Simulation summary

Si in Pm-3m, at 2.5 GPa; PBE; a-axis length 2.510 Å; density ρ 2.949 g/cc; ⟨d_NN⟩ 2.510 Å; distance from silicon to the closest atom in its first coordination shell 2.510 Å; longest Si bond length in the first coordination shell 2.510 Å; volume strain ε_V -2.273 %; vs expt.: Si (cubic, Fd-3m) at ambient pressure: density = 2.328 g/cm³ (300 K)
InCrO3 in R3c, +2% biaxial strain in the (11-20) plane; PBE; a-axis length 5.365 Å; c lattice constant 14.15 Å; density ρ 6.184 g/cc; ⟨d_NN⟩ 2.029 Å; distance from chromium to the closest atom in its first coordination shell 1.990 Å; longest Cr bond length in the first coordination shell 2.101 Å
SnSiO4 in F-43m; PBE; a-axis length 8.167 Å; density ρ 2.570 g/cc; ⟨d_NN⟩ 1.669 Å
Si4GeCSn2 in Cm; r2SCAN; a-axis length 14.47 Å; unit-cell edge length b 3.868 Å; c lattice constant 6.715 Å; density ρ 4.328 g/cc; ⟨d_NN⟩ 2.206 Å; β (conventional cell) 117.5 degrees
Al₃AgSn in Cm, #8, at 5 GPa; PBEsol; a-axis length 5.113 Å; unit-cell edge length b 2.994 Å; c lattice constant 11.51 Å; density ρ 5.838 g/cc; ⟨d_NN⟩ 2.768 Å; distance from aluminum to the closest atom in its first coordination shell 2.692 Å
SiPbN2F2 in Cmmm, at 5 GPa; PBEsol; a-axis length 6.200 Å; unit-cell edge length b 7.401 Å; c lattice constant 2.963 Å; density ρ 7.361 g/cc; ⟨d_NN⟩ 1.881 Å; volume strain ε_V -3.072 %
MgCdSSe in Pmm2, #25, uniaxial strain ∥ [010]: +1%; PBEsol; a-axis length 4.170 Å; unit-cell edge length b 4.210 Å; c lattice constant 17.38 Å; density ρ 4.044 g/cc; ⟨d_NN⟩ 2.521 Å; distance from magnesium to the closest atom in its first coordination shell 2.463 Å
Ag₂Cu₂Al in Immm, #71; r2SCAN; a-axis length 2.819 Å; unit-cell edge length b 3.678 Å; c lattice constant 13.96 Å; density ρ 8.487 g/cc; ⟨d_NN⟩ 2.648 Å; distance from aluminum to the closest atom in its first coordination shell 2.736 Å